DFT results

According to transition-state theory on r²SCAN+rVV10 (no better than guessing on published processes), the initial uptake of MoF6 with no inhibitor on bare NiSi(010), in the setting Pnma, whose b is the shortest axis versus amorphous Si3N4 with 4.3 NH2 and 4.3 NH per nm² (precursor supplied at 10 Pa) (remark: this method missed its lab check on sticking probabilities; first steps on ideal surfaces, not a film's selectivity; one patch of a glass that a learned potential made; the slab has a lower form; this approach missed its lab check on selectivity; uptake on NiSi(010) may be too high) has a log₁₀(r(NiSi(010))/r(Si3N4)), T = 250 °C of 0.2, a log₁₀(r(NiSi(010))/r(Si3N4)), T = 400 °C of 1.0 and a log₁₀(r(NiSi(010))/r(Si3N4)), T = 550 °C of 1.7.